Simulation summary

| compound | system | theory | remark | net Ir growth per cycle at 300 °C [atoms/nm²] | net Ir growth per cycle at 400 °C [atoms/nm²] |
|---|---|---|---|---|---|
| thermal ALD cycle Ir(acac)(CO)2 / purge / N2H4 / purge for Ir on Ir(211) | doses: 10 Pa for 2 s then 100 Pa for 10 s, with 5 s purges, acac: acetylacetonate | a mean-field microkinetic model on RPBE//rev-vdW-DF2 (worse than guessing on published processes) | this model missed its lab check; every site acts as a step edge in the model; the precursor already loosens a ligand as it lands; the model has no sink for the precursor's carbon, so any that stays limits growth; self-limited growth | 4.8 | 4.4 |